Simulation summary

N-site O (site 1 of 4) in ordered Ge1.5Si1.5N4 (C2, No. 5) (12.5% O) was studied in r2SCAN, where its maximum spin magnetic moment on a single atom equals 0.358 μB.
Within PBEsol, the (001) facet of HfZr2N3 (Immm, No. 71) (14.4 Å film) is found to have a DOS within ~0.2 eV of E_F of 0.370 states/eV per atom.
Within SCAN, a 2D sheet of ordered Sn0.5Ge0.5S2 is found to have a VBM depth below vacuum of 6.77 eV.
Within PBEsol, a slab cut parallel to the (0001) plane of Al2O3 (about 9 Å thick, with Sc for the outermost Al) is found to have a VBM depth below vacuum of 3.01 eV.
A neutral Nb-on-W antisite defect in NbWSe4 (P-6m2, No. 187) (24-atom cell) was studied in r2SCAN+rVV10 (remark: doubtful), where its DOS within ~0.4 eV of E_F equals 0.504 states/eV per atom.
Within PET-OMAD-S (machine-learned potential), Al2NP (P3m1, No. 156) is found to have an average volume per atom of 15.0 Å³ per atom.
Within PBEsol, the (110) facet of ordered Hf0.5Ti0.5GeSi (F222, No. 22) (6.5 Å film) is found to have a surface energy per unit area of 1.84 J/m2.
A 2D sheet of Sn2ZrPtS8 was studied in PBE (remark: doubtful: it includes the strain energy of another functional's geometry), where its E_mix (reference: SnPtS4 and SnZrS4 sheets of the same type) equals 29.94 meV/atom.
A sheet of graphite (C) (P63/mmc) (3 layers) was studied in rev-vdW-DF2, where its avg. NN distance r_NN equals 1.423 Å, its thickness between the outermost atoms equals 6.659 Å and its mean spacing of neighbouring layers equals 3.329 Å.
Within r2SCAN+rVV10, Heusler ScAu2In is found to have a DOS within ~0.2 eV of E_F of 0.432 states/eV per atom and a mean Fermi speed of 7.654 10⁵ m/s.
Within WC, the (001) facet of PdAu2 (I4/mmm, No. 139) (18.1 Å film) (remark: doubtful: the k-mesh, or the interpolation on it, may be too coarse) is found to have a DOS within ~0.2 eV of E_F of 0.407 states/eV per atom.
Within GFN1-xTB (tight binding), a neutral Si-on-C antisite defect in Ge3Si2C (P3m1, No. 156) (24-atom cell) is found to have a DOS within ~0.4 eV of E_F of 0.171 states/eV per atom.
Ir5CoAl6 (Cmmm) was studied in PBE, where its DOS within ~0.4 eV of E_F equals 0.250 states/eV per atom, its electron spin polarization in an energy window around E_F equals 26.06 % and its maximum spin magnetic moment on a single atom equals 0.669 μB.
Zn-site Ga in ZnO (F-43m, No. 216) (1 in 16) was studied in PBE+D3, where its computed largest gap near E_F equals 0.551 eV and its computed energy gap between occupied and unoccupied states equals 0.000 eV. As measured, undoped ZnO (zinc blende, F-43m) has a band gap of 3.27 eV.
A 2D sheet of TaMoS4 was studied in optB86b-vdW, where its DOS within ~0.4 eV of E_F equals 0.431 states/eV per atom.
A sheet of Al2PCl (Pmn21) (1 layer) was studied in HSE06@PBE, where its CBM depth below vacuum equals 5.15 eV.